Computed values

formula, space group, theory, electronic DOS in a window of about ±0.2 eV centered on the Fermi energy [states/eV per atom]
Ti2NbC3, No. 164, DFT-LDA, 0.285
La4Mg3Ge, No. 123, HSE12s, 0.798